Calculated properties

| formula | space group | case | method | remark | result |
|---|---|---|---|---|---|
| BiSbOS2 | P4/nmm | +3% biaxial strain in the (001) plane | HSE06+D3(BJ) | - | calculated E_g (direct) 0.693 eV |
| In2GaAl2P5 | I-4m2 | - | MACE-MPA-0 (machine-learned potential) | - | E_form -0.41 eV/atom |
| HgMnPd | P4/nmm | - | rMS-RPBEl | not the ground state | density of states N(E) averaged over approximately E_F ± 0.2 eV 0.817 states/eV per atom; electron spin polarization in an energy window around E_F 6.21 %; maximum local spin moment 3.214 μ_B |
| Ti3NbAl2C2 | P3m1 | - | OFR2 | - | E_form -0.77 eV/atom |